monoclinic ordered Cd0.75Hg0.25S0.75Se0.25 in Cm, (010) surface plane, t_film = 4.2 Å
functional: r2SCAN meta-GGA
surface energy: 0.30 J/m²

rhombohedral VZr2Se6 in R-3, 2D sheet, 2-layer stack
functional: HISS
remark: doubtful
electron affinity: 5.72 eV

hexagonal PdTiGe in P-62m, Pb_Pd, site fraction 1/9
functional: HSE06 hybrid DFT
density of states within about 0.4 eV of the Fermi level: 0.473 states/eV per atom

Sc5Se4S in I4/m
functional: rMS-RPBEl
remark: doubtful: it includes the strain energy of another functional's geometry
energy of formation: -1.60 eV per atom

triclinic SnK2SeTe in P-1, Sn_Se⁰, 30-atom supercell, referenced to the pure elements
functional: r²SCAN+rVV10
defect formation energy: 3.61 eV

tetragonal ordered ScVGe0.5Si0.5 in P4mm
functional: DFT (PBEsol)
lattice constant a: 3.707 Å
lattice constant c: 7.136 Å

monoclinic Cd4Mg2Se5Te in Cm
functional: r2SCAN meta-GGA
mean electron mass: 0.13 electron masses

orthorhombic GaCu2CaGe in Imm2, V_Ge⁰, 25-atom host supercell
functional: DFT (PBEsol)
density of states within about 0.4 eV of the Fermi level: 0.397 states/eV per atom

monoclinic CdCu2GeSSe3 in Cm, (010) surface plane, t_film = 4.0 Å
functional: HSEsol
electron affinity: 3.67 eV

monoclinic PtSn4S10 in C2/m, 2D sheet, 2-layer stack
functional: r²SCAN+D3(BJ)
ionization potential: 6.72 eV

tetragonal BiSr4P2 in I-42d, Sn_Bi, with 25% tin
functional: SG4
density of states within about 0.4 eV of the Fermi level: 0.668 states/eV per atom

orthorhombic CuYO3 in Pnma, (100) surface plane, t_film = 6.2 Å
functional: r2SCAN meta-GGA
surface energy: 1.16 J/m²

Sr4ZnIn3 in P4/mmm, (110) surface, 5.6 Å film
functional: MACE-MPA-0 (machine-learned potential)
surface energy: 0.43 J/m²

tetragonal TaBa2O4 in I4/mmm, (001) surface plane, t_film = 6.6 Å
functional: HISS
calculated band gap: 0.00 eV

orthorhombic iron monoboride (FeB) in Cmcm, (100) surface plane, t_film = 5.7 Å
functional: HSE06 hybrid DFT
net moment: 1.26 μB per atom

La2BiO2 in I4/mmm
functional: HSE06 hybrid DFT
density of states within about 0.4 eV of the Fermi level: 0.146 states/eV per atom